Q: What does TASK give for a freestanding sheet of KPb2C2O6F (space group P6_3/mmc) (1 layer thick)?
A: The me* is 1.65 m0.

Task: estimate the LDA result for a freestanding sheet of As2S2Se (space group P2_1/c) (thickness of 2 layers).
Answer: me* 0.91 m0

Task: estimate the GGA-PBEsol result for Ag6Ga4Al2Se9S3 (space group P1).
Answer: me* 0.10 m0

Q: What does GGA-PBEsol give for Tl2LiAgIBrCl2 (space group Pmm2)?
A: The me* is 0.75 m0.

Task: estimate the HSE03+SOC result for YBi3O4Se2 (space group Amm2).
Answer: me* 0.33 m0

Q: What does revTPSS give for K2ThAu2Te4 (space group C2/m) (remark: doubtful)?
A: The me* is 0.59 m0.

Q: What does GGA-PBEsol give for Li2ZnHfS4 (space group P-42m)?
A: The me* is 0.49 m0.

Q: What does GGA-PBEsol give for Cd4ZnSe3S2 (space group C2)?
A: The me* is 0.08 m0.

Task: estimate the r²SCAN result for CdPbHg2Zn2S6 (space group P1).
Answer: me* 0.47 m0

Q: What does GGA-PBEsol give for NaAgF2 (space group R-3m)?
A: The me* is 0.93 m0.

Task: estimate the r²SCAN result for GaSiO3 (space group P-31m).
Answer: me* 0.40 m0

Q: What does r²SCAN give for Zn5CdB2P2O14 (space group P1)?
A: The me* is 0.45 m0.